DFT results

Crystal, Space group, Functional, Energy offset between the first and second valence bands [eV]
InSn₄As₅, R3m, r²SCAN+rVV10, 0.19
SrSiO₃, Pna2₁, r2SCAN, 0.00
Sr₂GaSbO₆, P2₁/c, r2SCAN, 0.00
natisite-type Li₂TiSiO₅, -, r2SCAN, 0.62
Na₂AgPmBr₆, R3, r²SCAN+rVV10, 0.00
Tl2AgICl4, P2/m, r²SCAN+rVV10, 0.00
CaSn₄Te₅, Immm, r²SCAN+rVV10, 0.75
BeO, Pm3̄n, r2SCAN, 0.00